Computed values

PBEsol+DMFT predicts that Pb₂Rh in No. 225 has a long-time d-shell moment in the paramagnet (maximum over sites) of 0.044 μB, a highest instantaneous on-site magnetic moment of the d electrons of 1.126 μB and a quasiparticle mass renormalization of 1.062.
PBEsol+DMFT predicts that AgTi in No. 51 (-1.2% equibiaxial strain in (010)) has a long-time d-shell moment in the paramagnet (maximum over sites) of 0.704 μB, a highest instantaneous on-site magnetic moment of the d electrons of 1.805 μB and a quasiparticle mass renormalization of 1.700.
PBEsol+DMFT gives TiSe2 in P63mc (+0.8% biaxial strain in the (0001) plane) a long-time d-shell moment in the paramagnet (maximum over sites) of 0.007 μB, a highest instantaneous on-site magnetic moment of the d electrons of 1.462 μB and a quasiparticle mass renormalization of 1.103.
PBEsol+DMFT gives Ta2Ru in I4/mcm a long-time d-shell moment in the paramagnet (maximum over sites) of 0.040 μB, a highest instantaneous on-site magnetic moment of the d electrons of 1.501 μB and a quasiparticle mass renormalization of 1.040.
PBEsol+DMFT gives Ti4ZrN4 in I4/m a long-time d-shell moment in the paramagnet (maximum over sites) of 0.078 μB, a highest instantaneous on-site magnetic moment of the d electrons of 1.462 μB and a quasiparticle mass renormalization of 1.129.
PBEsol+DMFT predicts that Ta5Rh in C2/m has a long-time d-shell moment in the paramagnet (maximum over sites) of 0.000 μB, a highest instantaneous on-site magnetic moment of the d electrons of 1.272 μB and a quasiparticle mass renormalization of 1.012.
PBEsol+DMFT predicts that γ-As₂Rh₂Sr has a long-time d-shell moment in the paramagnet (maximum over sites) of 0.089 μB, a highest instantaneous on-site magnetic moment of the d electrons of 1.208 μB and a quasiparticle mass renormalization of 1.087.
PBEsol+DMFT gives GeNi in No. 59 a long-time d-shell moment in the paramagnet (maximum over sites) of 0.039 μB, a highest instantaneous on-site magnetic moment of the d electrons of 0.974 μB and a quasiparticle mass renormalization of 1.156.
PBEsol+DMFT gives Co₄CuNi in No. 216 (constrained to the TiNiCo₄ lattice) a long-time d-shell moment in the paramagnet (maximum over sites) of 1.029 μB, a highest instantaneous on-site magnetic moment of the d electrons of 1.647 μB and a quasiparticle mass renormalization of 2.962.
PBEsol+DMFT gives LiNbOsSn in F-43m a long-time d-shell moment in the paramagnet (maximum over sites) of 0.035 μB and a highest instantaneous on-site magnetic moment of the d electrons of 1.695 μB.
PBEsol+DMFT predicts that AgPd₂Sn in No. 123 (constrained to the Au₂AgSn lattice) has a long-time d-shell moment in the paramagnet (maximum over sites) of 0.017 μB, a highest instantaneous on-site magnetic moment of the d electrons of 0.636 μB and a quasiparticle mass renormalization of 1.017.
PBEsol+DMFT gives Fe₂Ga₃Mn in No. 65 a long-time d-shell moment in the paramagnet (maximum over sites) of 2.701 μB and a highest instantaneous on-site magnetic moment of the d electrons of 3.075 μB.
PBEsol+DMFT gives AgNiO₂ in No. 10 a long-time d-shell moment in the paramagnet (maximum over sites) of 1.188 μB and a highest instantaneous on-site magnetic moment of the d electrons of 1.523 μB.
PBEsol+DMFT gives CoNi5 in Cmmm (on the lattice of CoCu5) a long-time d-shell moment in the paramagnet (maximum over sites) of 1.557 μB and a highest instantaneous on-site magnetic moment of the d electrons of 1.858 μB.
PBEsol+DMFT predicts that Pd₂Pt in No. 164 (+3% biaxial (0001) strain at constant perpendicular cell length) has a long-time d-shell moment in the paramagnet (maximum over sites) of 0.108 μB, a highest instantaneous on-site magnetic moment of the d electrons of 0.732 μB and a quasiparticle mass renormalization of 1.131.
PBEsol+DMFT predicts that VSSe in P3m1 has a long-time d-shell moment in the paramagnet (maximum over sites) of 0.534 μB, a highest instantaneous on-site magnetic moment of the d electrons of 1.853 μB and a quasiparticle mass renormalization of 1.537.
PBEsol+DMFT predicts that In₄IrRhSr₂ in No. 38 has a long-time d-shell moment in the paramagnet (maximum over sites) of 0.044 μB, a highest instantaneous on-site magnetic moment of the d electrons of 1.075 μB and a quasiparticle mass renormalization of 1.018.
PBEsol+DMFT predicts that CoMo3 in Immm (+1% uniaxial strain along [001]) has a long-time d-shell moment in the paramagnet (maximum over sites) of 0.906 μB, a highest instantaneous on-site magnetic moment of the d electrons of 1.762 μB and a quasiparticle mass renormalization of 2.049.
PBEsol+DMFT gives CaNi₂SrZn in No. 44 a long-time d-shell moment in the paramagnet (maximum over sites) of 0.047 μB, a highest instantaneous on-site magnetic moment of the d electrons of 0.879 μB and a quasiparticle mass renormalization of 1.163.
PBEsol+DMFT predicts that PdAl2 in P-62m has a long-time d-shell moment in the paramagnet (maximum over sites) of 0.021 μB, a highest instantaneous on-site magnetic moment of the d electrons of 0.715 μB and a quasiparticle mass renormalization of 1.004.
PBEsol+DMFT gives Ni₃Pb in No. 221 a long-time d-shell moment in the paramagnet (maximum over sites) of 0.110 μB, a highest instantaneous on-site magnetic moment of the d electrons of 0.984 μB and a quasiparticle mass renormalization of 1.728.
PBEsol+DMFT gives Ca₂NbO₃ in No. 12 a long-time d-shell moment in the paramagnet (maximum over sites) of 0.256 μB, a highest instantaneous on-site magnetic moment of the d electrons of 1.626 μB and a quasiparticle mass renormalization of 1.307.
PBEsol+DMFT gives Ni₅Pt in No. 187 a long-time d-shell moment in the paramagnet (maximum over sites) of 0.449 μB, a highest instantaneous on-site magnetic moment of the d electrons of 1.052 μB and a quasiparticle mass renormalization of 2.490.
PBEsol+DMFT predicts that Cr₂IrRh in No. 123 has a long-time d-shell moment in the paramagnet (maximum over sites) of 0.610 μB, a highest instantaneous on-site magnetic moment of the d electrons of 2.173 μB and a quasiparticle mass renormalization of 1.526.
PBEsol+DMFT predicts that B₄Nb in No. 194 has a long-time d-shell moment in the paramagnet (maximum over sites) of 0.090 μB, a highest instantaneous on-site magnetic moment of the d electrons of 1.690 μB and a quasiparticle mass renormalization of 1.060.
PBEsol+DMFT gives Au₂V in No. 63 a long-time d-shell moment in the paramagnet (maximum over sites) of 2.308 μB and a highest instantaneous on-site magnetic moment of the d electrons of 2.784 μB.
PBEsol+DMFT predicts that Ni₂Sn in No. 227 has a long-time d-shell moment in the paramagnet (maximum over sites) of 0.116 μB, a highest instantaneous on-site magnetic moment of the d electrons of 1.007 μB and a quasiparticle mass renormalization of 1.605.
PBEsol+DMFT predicts that ScRhZn4 in F-43m has a long-time d-shell moment in the paramagnet (maximum over sites) of 0.000 μB and a highest instantaneous on-site magnetic moment of the d electrons of 1.109 μB.
PBEsol+DMFT gives BaCo₂O₆ in No. 162 a long-time d-shell moment in the paramagnet (maximum over sites) of 1.111 μB, a highest instantaneous on-site magnetic moment of the d electrons of 1.881 μB and a quasiparticle mass renormalization of 2.150.
PBEsol+DMFT predicts that Rh₃Sn in No. 194 has a long-time d-shell moment in the paramagnet (maximum over sites) of 0.081 μB, a highest instantaneous on-site magnetic moment of the d electrons of 1.240 μB and a quasiparticle mass renormalization of 1.177.
PBEsol+DMFT predicts that N₄TiZr₃ in No. 47 has a long-time d-shell moment in the paramagnet (maximum over sites) of 0.114 μB, a highest instantaneous on-site magnetic moment of the d electrons of 1.431 μB and a quasiparticle mass renormalization of 1.095.
PBEsol+DMFT predicts that Sc3Co in P63/mmc (on the lattice of Sc3Sn) has a long-time d-shell moment in the paramagnet (maximum over sites) of 0.486 μB, a highest instantaneous on-site magnetic moment of the d electrons of 1.604 μB and a quasiparticle mass renormalization of 1.228.